crystal & system & functional & remark & mean formation energy per adsorbate (5.4 per nm², against CH4(g), H2O(g) and H2(g)) [eV] \\
\hline
an adlayer of acac on Ir(100) & 1.86 nm² cell, acac: acetylacetonate & r2SCAN+rVV10//rev-vdW-DF2 & not checked against measurements; a forced packing, past saturation & 5.91 \\